[r2SCAN+D3(BJ)-ATM] trigonal Sc3TiSn2N2 (P3m1), -0.8% (0001) biaxial strain: density of states within about 0.2 eV of the Fermi energy = 0.370 states/eV per atom, strain-induced change in total energy = 1.851 meV/atom, direction-averaged in-plane stress σip (positive for tension) = -2.393 GPa
[DFT (PBEsol)] K2TaBr6 (Fm-3m), +1.5% biaxial strain in the (001) plane: density of states within about 0.2 eV of the Fermi energy = 0.890 states/eV per atom, strain-induced change in total energy = 0.814 meV/atom, direction-averaged in-plane stress σip (positive for tension) = 0.271 GPa
[DFT (r2SCAN)] trigonal Fe3CoPdMn (P3m1), at a pressure of 10 GPa: density of states within about 0.2 eV of the Fermi energy = 0.572 states/eV per atom, spin polarization ratio near the Fermi energy = -59.41 %, largest on-site spin moment = 3.542 μ_B
[DFT (PBEsol)] cubic LaCo2 (Fd-3m), AFM stacking of FM (001) layers: density of states within about 0.2 eV of the Fermi energy = 1.401 states/eV per atom, largest on-site spin moment = 0.003 μ_B, total energy with respect to the ferromagnetically initialised solution = -0.09 meV per Co atom
[WC] L12 TiIr3, at a pressure of 8 GPa: density of states within about 0.2 eV of the Fermi energy = 0.662 states/eV per atom, average band velocity magnitude at EF = 4.977 10⁵ m/s
[hybrid DFT (HSE06)] tetragonal WCo2Zn (P4/mmm), -1.6% (001) biaxial strain: density of states within about 0.2 eV of the Fermi energy = 0.426 states/eV per atom, average band velocity magnitude at EF = 6.570 10⁵ m/s
[DFT-LDA] cubic CrMn2Pt (Fm-3m) (remark: doubtful): density of states within about 0.2 eV of the Fermi energy = 1.227 states/eV per atom, average band velocity magnitude at EF = 2.076 10⁵ m/s, spin polarization ratio near the Fermi energy = -5.29 %, largest on-site spin moment = 2.663 μ_B
[AM05] monoclinic Nb2NiBi (P2_1/m), under biaxial strain of +1% in the (010) plane, other dimensions fixed: density of states within about 0.2 eV of the Fermi energy = 0.866 states/eV per atom
[hybrid DFT (HSE06)] cubic CdPtSn (F-43m): density of states within about 0.2 eV of the Fermi energy = 0.343 states/eV per atom, average band velocity magnitude at EF = 12.46 10⁵ m/s, modulus of rigidity (Hill average) = 26.82 GPa, Young's modulus (Voigt–Reuss–Hill average) = 74.17 GPa, second-order elastic constant C11 = 138.9 GPa, second-order elastic constant C12 = 88.91 GPa
[DFT-LDA] rhombohedral TiNb2Ru4Al (R-3m): density of states within about 0.2 eV of the Fermi energy = 0.441 states/eV per atom
[DFT (r2SCAN)] tetragonal Nb3In (P4/mmm): density of states within about 0.2 eV of the Fermi energy = 0.602 states/eV per atom, modulus of rigidity (Hill average) = 60.66 GPa, Young's modulus (Voigt–Reuss–Hill average) = 160.3 GPa, second-order elastic constant C11 = 230.2 GPa, second-order elastic constant C12 = 126.2 GPa, second-order elastic constant C13 = 112.3 GPa
[hybrid DFT (HSE06)] hexagonal Ni3CoInBi (P-6m2): density of states within about 0.2 eV of the Fermi energy = 0.532 states/eV per atom
[DFT (PBEsol)] orthorhombic Y2NiZn3 (Pmm2), using the La2NiZn3 cell parameters: density of states within about 0.2 eV of the Fermi energy = 0.815 states/eV per atom
[DFT (r2SCAN)] trigonal Hf2Ni3CuAl2 (P3m1), at a pressure of 9 GPa: density of states within about 0.2 eV of the Fermi energy = 0.364 states/eV per atom
[DFT (PBEsol)] Ba2RhPdSn4 (Amm2), at 6 GPa: density of states within about 0.2 eV of the Fermi energy = 0.416 states/eV per atom
[MVS] tetragonal MoSi2 (molybdenum disilicide) (P4/mmm), using the FeSi2 cell parameters: density of states within about 0.2 eV of the Fermi energy = 0.568 states/eV per atom, average band velocity magnitude at EF = 4.020 10⁵ m/s